DFT results

F(ads) on Ir(211)
functional: detailed balance with unit sticking on RPBE//rev-vdW-DF2
remark: the same calculation in rev-vdW-DF2 missed its lab check on binding energies
common logarithm of the desorption rate coefficient k_des in s⁻¹ at 200 °C: -25.4
common logarithm of the desorption rate coefficient k_des in s⁻¹ at 300 °C: -18.4
common logarithm of the desorption rate coefficient k_des in s⁻¹ at 400 °C: -13.6

elementary reaction chain-C6* → CCCCC* + C* over Mo(321), chain-C6: a chain of bare carbon atoms
functional: RPBE//rev-vdW-DF2
reaction barrier measured from the adsorbed reactant: 1.12 eV

otherwise clean Si(001)-2×1, with its top layer of Ge, reaction SiHCl2* → SiHCl* + Cl* (decomposition of an adsorbed fragment; the group's Cl moves to a surface Ge atom that is three or more bonds from its site, and its Si atom bonds to a surface Ge atom that is two bonds from its site) at the two atoms of one dimer (Ge-SiHCl2 and Ge-H), 2.36 nm² cell
functional: HSE06-D3(BJ)//r2SCAN+rVV10
remark: not checked against measurements
reaction energy to the product at the most stable site found: -0.13 eV

low quartz (silicon(IV) oxide), Mg_Si–P_Si center, charge -1
functional: r2SCAN
q_Bader(O) for one atom 0.7 Å from the defect center: -1.51 e
q_Bader(O) for one atom 2.3 Å from the defect center: -1.58 e
q_Bader(O) for one atom 2.4 Å from the defect center: -1.58 e
q_Bader(O) for one atom 2.6 Å from the defect center: -1.58 e
q_Bader(O) for one atom 2.8 Å from the defect center: -1.58 e
q_Bader(O) for one atom 2.9 Å from the defect center: -1.60 e

elemental tantalum (Ta) in Im-3m, No. 229, solute Ni atoms
functional: PBEsol on r2SCAN geometries
remark: the same calculation in r2SCAN missed its lab check on differences between solutes
activation energy for vacancy-mediated diffusion at equilibrium, referenced to the most stable site: 4.26 eV

gas-phase dissociative ionization e⁻ + AlHMe → AlMe⁺ + H + 2 e⁻
functional: r2SCAN-D4//ωB97X-D3(BJ)
remark: not checked against measurements
thermodynamic energy threshold E_thr at 0 K: 9.76 eV

an isolated pair of neutral He and Ni atoms, lowest electronic state found, spin-unrestricted
functional: scalar-relativistic Hartree-Fock
remark: unlike r2SCAN's
twice the total spin projection (2S_z) at 1 Å: 2
twice the total spin projection (2S_z) at 1.1 Å: 2
twice the total spin projection (2S_z) at 1.2 Å: 2
twice the total spin projection (2S_z) at 1.3 Å: 2
twice the total spin projection (2S_z) at 1.4 Å: 2

gaseous GaF2(NCMe), name: (acetonitrile)difluorogallium
functional: ωB97M-V//ωB97X-D3(BJ)
remark: not checked against measurements
adiabatic electron affinity (AEA) with the anion as a loose complex of fragments: 2.96 eV

In-Ga-Zn oxide (amorphous, 4:1:1 metal atomic ratio), In atom (bonded to 5 O at 2.06 to 2.21 Å), defect-free, quenched sample 1
functional: r2SCAN
remark: such values missed their lab check, which had only other elements; a learned potential made the glass
¹¹⁵In NMR quadrupolar coupling parameter C_Q: -251 MHz
electric field gradient asymmetry parameter: 0.35

polar orthorhombic (Pca21) Hf0.5Zr0.5O2 with Gd on 6.25% of the cation sites and compensating vacancies on 1.56% of the O sites, clamped to the polar phase's (001) plane at -3% biaxial strain, in its own lowest orientation, one quasi-random Hf15Zr15Gd2O63 cell
functional: r2SCAN+rVV10
remark: not checked against measurements
energy above the polar Pca2_1 film: -61.9 meV per formula unit

the second transition state in the aqueous cleavage of the Si-O bond of Si(OH)3-OSiH3 (a cluster model of SiO2) by F⁻ with NH4⁺, 3 further explicit waters, etchant at 1 mol/L, its parts already together, associative path; at this point: Si-O breaks
functional: ωB97M-V/SMD//B3LYP-D4
Si-O WBO (bond to leaving group): 0.21
IAO partial charge of the central Si: 1.94 e
IAO-derived partial atomic charge on the O being displaced: -1.04 e

gas-phase reaction WO2(NEt2)2 → WO2(NEt2) + NEt2
functional: ωB97M(2)//PBE0-D3(BJ)
remark: not checked against measurements
DH_298 (bond dissociation enthalpy): 375.6 kJ mol⁻¹